DFT results

one Ta atom on free-standing pristine monolayer 1H-WSe2 by r²SCAN+rVV10 (remark: not checked against measurements; a trap on the path costs more to leave; the highest hop lies on one face, not in the crossing; assumes that the spin changes freely) → barrier to pass through the sheet from where it lands 0.41 eV